## baddeleyite-type HfO$_{2}$, palladium-for-hafnium substitution (Pd$_{\mathrm{Hf}}$), charge -3, spin 1/2, about C1 symmetry, nucleus: Hf with 7 O at 2.05 to 2.32 Å, 2.91 Å from the atom with the most spin
DD-PBE0 on HSE06 geometries results
remark: hardly checked against measurements for such a metal; the isotropic part lacks core polarization
¹⁷⁷Hf Fermi contact hyperfine interaction: -4.12 MHz
¹⁷⁷Hf anisotropic hyperfine parameter b (A∥ = a + 2b): 0.23 MHz